- Cs2Sr2PAs [P4mm, No. 99], point defect Si(As), dopant: Si, 25%: LMBJ net spin magnetization integrated over the cell 1 Bohr magnetons
- wolframite-type scandium tantalate, point defect Nb(Sc), 1 in every 4 substituted: vdW-DF-C09 net spin magnetization integrated over the cell 2 Bohr magnetons, maximum local spin moment 1.268 Bohr magnetons
- Mg6ZrO8 [Fm-3m], P substituting for O (5-fold site), 1 in 32: DFT (PBEsol) net spin magnetization integrated over the cell 1 Bohr magnetons, maximum local spin moment 0.477 Bohr magnetons
- inverse spinel copper(II) gallate [Imma, No. 74], point defect Si(Ga) (4-fold site), 1 in every 8 substituted: DFT (PBEsol) net spin magnetization integrated over the cell 3 Bohr magnetons, maximum local spin moment 0.539 Bohr magnetons
- TaNbV2O6 [R3], Mo substituting for V (site 1 of 2), 1 in 8: HISS net spin magnetization integrated over the cell 15 Bohr magnetons, maximum local spin moment 2.335 Bohr magnetons
- rock salt lead(II) telluride [Fm-3m, No. 225], point defect Ni(Pb), 1 in every 16 substituted: r2SCAN meta-GGA net spin magnetization integrated over the cell 2 Bohr magnetons, maximum local spin moment 1.336 Bohr magnetons
- CdZn5SSe5 [P3m1, No. 156], point defect In(Zn) (site 1 of 5), 1 in every 15 substituted: SOGGA (remark: doubtful: the moment doesn't fit the electron count, so bands are partly filled on this k-mesh) net spin magnetization integrated over the cell 0.875 Bohr magnetons, maximum local spin moment 0.187 Bohr magnetons
- Ba3W2O9 [R-3c, No. 167], point defect Re(W), 1 in every 4 substituted: r2SCAN meta-GGA net spin magnetization integrated over the cell 1 Bohr magnetons